First-principles data

junction in which an hcp ruthenium (0001) film of 2 atomic planes joins two bcc molybdenum (110) surfaces, bottom-to-top order, 14:15:14 commensurate interface supercell (surface cells per layer), max. strain 1.8%, layer-to-layer twist of close-packed rows 11°, then 11°; r²SCAN (remark: an idealized interface; a layer is distorted or partly rebuilt); net Bader charge of the lower Mo normalized to interface area 3.3 e/nm²; net Bader charge of the Ru normalized to interface area -6.7 e/nm²; net Bader charge of the upper Mo normalised to interface area 3.3 e/nm²
a-SiO2 (4.1 OH/nm²), bis(ethylcyclopentadienyl)ruthenium adsorbed on a full inhibitor layer of pivalic acid (bound by tBuCOOH + OH* → C5H9O2* + H2O; 2.8 per nm²), 1.45 nm² of surface per supercell; r2SCAN+rVV10 (remark: one patch of a glass that a learned potential made; the slab has a lower form); shortest H···H distance between the molecule and an inhibitor 2.19 Å; Ru height of the precursor above the pristine layer's top heavy atom 0.9 Å; Bader charge of the adsorbate 0.01 e
amorphous oxide with a metal composition of In:Ga:Zn = 2:1:3, H atom (neighbours Zn at 1.77 Å (which has 4 O), In at 1.95 Å (5 O), In at 2.29 Å (5 O); nearest O at 2.77 and 2.81 Å) at an O vacancy holding one H (charge +1; as H on metal; the missing O was bonded to 2 In and 1 Zn; nearest metals Zn at 1.8 Å, In at 2.0 Å, In at 2.3 Å, In at 3.3 Å and Zn at 3.5 Å); r²SCAN (remark: such values missed their lab check, which had only other elements; a learned potential made the glass); ²H QCC (C_Q) -0.036 MHz; electric field gradient asymmetry parameter 0.73
clean (100) surface of MgO, reaction MgCl2(CO)* + 2 H* (on O) → Mg vacancy holding 2 H + MgCl2(CO)(g) at a top Mg atom (originally bonded to 5 O), periodic surface cell, 1.41 nm² in area; ωB97M-V//r2SCAN+rVV10 (remark: not checked against measurements; a state may be metastable); desorption energy (E_des) of the etch product 2.76 eV